Compound  System  Method  Remark  Lower bound on log10(r<sub>uptake</sub> on Cu(111) / r<sub>uptake</sub> on SiOCH) at 150 °C  Upper bound for the uptake rate on Cu(111) relative to that on SiOCH, as log10, at 150 °C
bare Cu(111) versus methylated amorphous SiO2 (a model of SiOCH), with 2.8 Si-CH3 and 1.4 OH per nm²  initial uptake of bis(ethylcyclopentadienyl)ruthenium after the inhibitor hexanethiol (100 Pa; a layer with a one-molecule gap in each cell wherever it stays), precursor at 10 Pa  transition-state theory on r2SCAN+rVV10 (no better than guessing on published processes)  this method missed its lab check on sticking probabilities; first steps on ideal surfaces, not a film's selectivity; one patch of a glass that a learned potential made; the limits are for a further step that takes 1 s or no time; the slab may have a lower form; this approach missed its lab check on selectivity; uptake on Cu(111) is rough; uptake on SiOCH may be too high  -10.2  -6.3